Calculations on the (H(i)–W(Hf)) defect complex in monoclinic hafnium dioxide (charge +1, spin 1, about C1 symmetry, nucleus: O with 1 W at 2.12 Å and 3 Hf at 2.15 to 2.27 Å, 2.12 Å from the atom with the most spin) with PBEsol on HSE06 geometries yield a Fermi contact hyperfine coupling a_iso of ¹⁷O of 0.04 MHz, a ¹⁷O dipolar hyperfine coupling T (A∥ = a_iso + 2T) of -2.90 MHz, an eQV_zz/h at the ¹⁷O nucleus of -1.85 MHz and a net unpaired spin inside the atomic Voronoi polyhedron of 0.067 electrons. Calculations on the (N(O)–Ca(Al)) defect complex in sapphire (aluminium oxide) (charge -1, spin 1/2, about C1 symmetry, nucleus: O with 4 Al at 1.85 to 1.97 Å, 2.63 Å from the atom with the most spin) with r2SCAN on HSE06 geometries (remark: in a test radical the isotropic part was over 25% off the all-electron value) yield a Fermi contact hyperfine coupling a_iso of ¹⁷O of -12.2 MHz and a ¹⁷O dipolar hyperfine coupling T (A∥ = a_iso + 2T) of -4.61 MHz.